Computed values

r2SCAN+rVV10 predicts that C14H24Br3CoN4 [P-1] has a mean Bader charge on nitrogen atoms of -1.23 e, a mean Bader charge on hydrogen atoms of 0.07 e, a mean Bader charge on cobalt atoms of 1.19 e, a mean Bader charge on carbon atoms of 0.27 e and a mean Bader charge on bromine atoms of -0.56 e.
r2SCAN predicts that Ta3Ru [Immm, No. 71] has a mean Bader charge on tantalum atoms of 0.46 e and a mean Bader charge on ruthenium atoms of -1.37 e.
r2SCAN predicts that Sc6Ru5Si [Cmmm] has a mean Bader charge on scandium atoms of 1.49 e, a mean Bader charge on ruthenium atoms of -1.52 e and a mean Bader charge on silicon atoms of -1.32 e.
r2SCAN predicts that Hf2Ni2InBi [I-42d, No. 122] has a mean Bader charge on hafnium atoms of 1.56 e, a mean Bader charge on nickel atoms of -1.16 e, a mean Bader charge on indium atoms of -0.27 e and a mean Bader charge on bismuth atoms of -0.54 e.
r2SCAN gives ZrNi [Pmma] a mean Bader charge on zirconium atoms of 1.36 e and a mean Bader charge on nickel atoms of -1.36 e.
r2SCAN+rVV10 gives SnBi3 [Pmmn] a mean Bader charge on tin atoms of 0.13 e and a mean Bader charge on bismuth atoms of -0.04 e.
r2SCAN+U gives Li2AgUCl8 [P-1, No. 2] a mean Bader charge on lithium atoms of 0.91 e, a mean Bader charge on silver atoms of 0.62 e, a mean Bader charge on uranium atoms of 2.54 e and a mean Bader charge on chlorine atoms of -0.62 e.
r2SCAN+rVV10 predicts that C15H14INO [P21, No. 4] has a mean Bader charge on carbon atoms of 0.12 e, a mean Bader charge on hydrogen atoms of 0.05 e, a mean Bader charge on oxygen atoms of -1.16 e, a mean Bader charge on nitrogen atoms of -1.34 e and a mean Bader charge on iodine atoms of 0.10 e.
r2SCAN gives CoPd2Al8 [C2/m, No. 12] a mean Bader charge on cobalt atoms of -4.19 e, a mean Bader charge on palladium atoms of -2.94 e and a mean Bader charge on aluminum atoms of 1.26 e.
r2SCAN predicts that Y2MgRhO6 [P21/c] has a mean Bader charge on yttrium atoms of 2.24 e, a mean Bader charge on magnesium atoms of 1.75 e, a mean Bader charge on rhodium atoms of 1.57 e and a mean Bader charge on oxygen atoms of -1.30 e.
r2SCAN predicts that Y3Ir2Si3 [Cmcm] has a mean Bader charge on yttrium atoms of 1.65 e, a mean Bader charge on iridium atoms of -1.83 e and a mean Bader charge on silicon atoms of -0.43 e.
r2SCAN gives SrBe2N2 [I4/mcm, No. 140] a mean Bader charge on strontium atoms of 1.49 e, a mean Bader charge on beryllium atoms of 1.69 e and a mean Bader charge on nitrogen atoms of -2.43 e.
r2SCAN+U predicts that CsCrP2O7 [P21/c] has a mean Bader charge on cesium atoms of 0.90 e, a mean Bader charge on chromium atoms of 2.03 e, a mean Bader charge on phosphorus atoms of 3.88 e and a mean Bader charge on oxygen atoms of -1.53 e.
r2SCAN predicts that Ni5CoSe8 [F-43m] has a mean Bader charge on nickel atoms of 0.53 e, a mean Bader charge on cobalt atoms of 0.62 e and a mean Bader charge on selenium atoms of -0.41 e.
r2SCAN+U predicts that BaLa4Mn5O15 [C2/m, No. 12] has a mean Bader charge on barium atoms of 1.57 e, a mean Bader charge on lanthanum atoms of 2.17 e, a mean Bader charge on manganese atoms of 1.84 e and a mean Bader charge on oxygen atoms of -1.30 e.
r2SCAN gives Ga4Al2Bi [C2/m] a mean Bader charge on gallium atoms of -0.28 e, a mean Bader charge on aluminum atoms of 0.53 e and a mean Bader charge on bismuth atoms of 0.03 e.